Simulation summary

rev-vdW-DF2//r²SCAN+rVV10 run on clean Mo(110) surface, reaction Mo(PhEt)2 → C16H19Mo* + H* (by C-H scission; Mo(PhEt)2 = bis(ethylbenzene)molybdenum) at a full inhibitor layer of trimethoxy(propyl)silane (bound by Si(nPr)(OMe)3 → SiC5H13O2* + CH2O* + ½ H2; 2.0 per nm²), A = 1.54 nm² per cell (remark: not checked against measurements) finished: reaction energy with the products still adsorbed, referenced to the separated reactants = -0.49 eV
RPBE//rev-vdW-DF2 run on the reaction BCl* → B* + Cl* on Ru(0001) (remark: not checked against measurements) finished: ΔE_rxn (species adsorbed separately) = -0.01 eV
rev-vdW-DF2 run on reaction AlH2(Cp)* → AlH(Cp)* + H* on Al/Ir-terminated IrAl(110) (remark: this method puts whole depositions too far uphill; a bond is so stretched that an adsorbate may be little more than its pieces) finished: ΔE_rxn (species adsorbed separately) = -0.01 eV
rev-vdW-DF2 run on reaction Ir(EtCp)* → Ir* + (EtCp)* on Ir(111) (remark: this method puts whole depositions too far uphill) finished: ΔE_rxn (species adsorbed separately) = 0.68 eV